Computed values

With r²SCAN+rVV10, we obtain for monoclinic (P21/c) ZrO2 with Ca on 6.25% of the cation sites and Nb on 12.5% of the cation sites (stress-free, one quasi-random Zr26Nb4Ca2O64 cell) (remark: not checked against measurements) an energy relative to the polar orthorhombic Pca2_1 phase of -47.3 meV per formula unit.

Calculations on the band of the O-H stretch of OH bonded to two Hf (one mode per cell) at the reacting site after the step O-H* + RuCp2 → O-Ru(C5H5)* + CpH on hydroxylated (-111) face of monoclinic-phase HfO2 with singly coordinated OH at 2.3 nm⁻² and bridging OH at 2.3 nm⁻² (1.3 nm² per periodic cell) with rev-vdW-DF2 (remark: the product may have lower forms) yield an average length of the stretching bonds of 0.975 Å.

Calculations on H⁺ release from aqueous [Co(C3H2O4)(H2O)4]⁺ to form dissolved [Co(C3H2O4)(OH)(H2O)3] (ligand, in any protonation state: malonate) with LC-ωPBE-D3(BJ)/SMD//B3LYP-D4 with no outer waters and a literature proton hydration energy (remark: the same calculation in ωB97M-V/SMD missed its lab check; the method's mean absolute error on like measurements is 4.1 log units) yield an acidity constant pK_a at 25 °C of 3.5.

With HSE06 hybrid DFT, we obtain for magnesium on the hafnium site near the interface of a-HfO2 on a-InGaZn4O7 (at a depth of 0.7 Å in amorphous HfO2 from interface 1, 5-fold coordinated by O) (remark: one site in one model; shallow levels aren't counted) a stable charge state at the VBM of amorphous InGaZn4O7 of 2 e and a q(EF = E_CBM), a-InGaZn4O7 of -2 e.